{"compound": "AuAlSe₂", "space_group": "C2/m", "method": "HISS", "average volume per atom [A^3/atom]": 22.7}
{"compound": "Y₅SnSe₄", "space_group": "I4/m", "method": "SevenNet-0 (machine-learned potential)", "average volume per atom [A^3/atom]": 25.6}
{"compound": "ordered Cd₀.₂₅Zn₀.₇₅Te", "space_group": "Cm", "method": "DFT-HSE06", "average volume per atom [A^3/atom]": 30.5}
{"compound": "Ni₂CuAl₂", "space_group": "R3m", "method": "EAM (force field)", "remark": "doubtful: it relaxed to a cell whose proportions differ from the given one's by over 8%", "average volume per atom [A^3/atom]": 13.4}
{"compound": "Pd₄Pt₄In", "space_group": "I4/mmm", "method": "DFT-HSE06", "average volume per atom [A^3/atom]": 15.4}
{"compound": "Sc2ZrCoCu2Al3", "space_group": "Amm2", "method": "DFT-HSE06", "average volume per atom [A^3/atom]": 16.4}
{"compound": "Fe₃Co₂Ni₃", "space_group": "P4mm", "method": "DFT-PBEsol", "average volume per atom [A^3/atom]": 10.7}
{"compound": "Co₄Ga₃Ge", "space_group": "P4/mmm", "method": "DFT-PBEsol", "average volume per atom [A^3/atom]": 11.6}